MACE-MPA-0 (machine-learned potential) predicts that ordered Rb₀.₂₅K₁.₇₅O in Imm2 has a bulk elastic modulus of 22 GPa.

WC predicts that CoPt₂Pd in P4/mmm (↑↓↑↓ spin order) has a calculated band gap of 0.00 eV.

HSE06 gives Nb₃Ru₄Al in R3̄m an elastic tensor component C44 of 47.45 GPa, a Voigt-Reuss-Hill Poisson ratio ν_VRH of 0.374, an aggregate compressional wave velocity VP of 6.016 km/s, a speed of sound (shear waves, polycrystal) of 2.700 km/s and a ΘD (elastic) of 368.3 K.

r2SCAN+D3(BJ) gives C14N2H6SeO in P1 (remark: doubtful) a direction-averaged hole mass mh (harmonic mean) of 0.497 m₀.

PBEsol gives PdRu6Sn4 in P3m1 (at 9 GPa) an a of 4.335 Å, a unit-cell parameter c of 10.69 Å, a ρ_calc of 11.34 g cm⁻³, a mean nearest-neighbour (NN) spacing of 2.580 Å, a d_min(Sn–first shell) of 2.519 Å and a distance from tin to the furthest atom in its first coordination sphere of 2.991 Å.

SevenNet-l3i5 (machine-learned potential) gives Ir₃Pb₇ in Im3̄m a Voigt–Reuss–Hill shear modulus of 16.53 GPa, a modulus of elasticity (Hill average) of 46.25 GPa, an elastic tensor component C11 of 98.87 GPa, an elastic tensor component C12 of 64.73 GPa, an elastic tensor component C44 of 16.18 GPa and a Voigt-Reuss-Hill Poisson ratio ν_VRH of 0.399.

HSE06 predicts that BaSrCa₂Se₈ in P422 has a calculated Eg^dir of 2.119 eV and a direction-averaged hole mass mh (harmonic mean) of 0.419 m₀.

PET-OMat-S (machine-learned potential) gives LuPt₅As in P4/mmm (remark: without LO-TO splitting) a highest Γ-point phonon frequency of 222 cm-1.

HSE06 predicts that CuAuAl₂Se₄ in I4̄ (under 2 GPa pressure) has an effective mass of electrons of 0.15 m₀.

r2SCAN-L gives Ti2PtSe6 in C2/m (at 1.5 GPa) a density of states within about 0.2 eV of the Fermi energy of 0.126 states/eV per atom.

r2SCAN gives MgHgZn₂TeSe₃ in Cm (biaxially strained by -3% in the (001) plane) a calculated band gap of 1.25 eV.

r2SCAN predicts that La₂Ni₂Au in Cmmm has a density of states within about 0.2 eV of the Fermi energy of 0.760 states/eV per atom.

PBEsol predicts that Cd₃Zn₂Se₄Te in R3m (remark: without LO-TO splitting) has a highest Γ-point phonon frequency of 218 cm-1.

r2SCAN gives Ta₅Mo in Cmmm (under 16 GPa pressure) a cell volume per atom of 16.5 A^3/atom.

PET-OMat-S (machine-learned potential) gives Sc8Ru2LiZn in I4/mmm (remark: without LO-TO splitting) a highest Γ-point phonon frequency of 365 cm-1.

HSE06 gives MgCu₂SiSSe₃ in Cm (biaxially strained by -1.6% in the (001) plane) a calculated Eg^dir of 2.266 eV, a direction-averaged hole mass mh (harmonic mean) of 0.506 m₀, a strain energy Es of 2.795 meV per atom and a mean in-plane stress (negative in compression) of -1.330 GPa.

r2SCAN predicts that Ru₈GaGe₂ in Immm has a bulk elastic modulus of 257 GPa.

PET-OMat-S (machine-learned potential) gives Y₅CoHg₄ in P4/mmm (remark: without LO-TO splitting) a highest Γ-point phonon frequency of 180 cm-1.

HSE06 gives pyrite-type GeN₂ in Pa3̄ a calculated band gap of 3.87 eV.

HSE06 predicts that Tl₂CdPbS₄ in P4₂/mcm (remark: doubtful: it includes the strain energy of another functional's geometry) has a formation energy from the elements of -0.22 eV per atom.

MS-PBEl predicts that CoN in P6₃mc has a density of states within about 0.2 eV of the Fermi energy of 0.593 states/eV per atom, an average electron speed at the Fermi level of 4.655 10⁵ m/s and a ΔE relative to the ZB phase of 41.80 meV per atom.

r2SCAN gives WCu7 in Fm-3m (on the lattice of WRh7) (remark: doubtful) a density of states within about 0.2 eV of the Fermi energy of 0.385 states/eV per atom and a largest single-site spin moment (m_max) of 1.717 Bohr magnetons.

LDA+SOC predicts that alpha-CTa₂ has a density of states within about 0.2 eV of the Fermi energy of 0.208 states/eV per atom and an average electron speed at the Fermi level of 3.302 10⁵ m/s.

PET-OMat-S (machine-learned potential) gives V₃Cr₂Al in P4/mmm a cell volume per atom of 13.1 A^3/atom.